Simulation summary

FeMn₂Pt₂Ni₄ (Immm, orthorhombic) was studied in BLYP (remark: not the ground state; doubtful: it includes the strain energy of another functional's geometry), where its mixing energy relative to FePt₄Ni₄ and FeMn₄Ni₄ in the I4/mmm structure equals -83.08 meV atom⁻¹.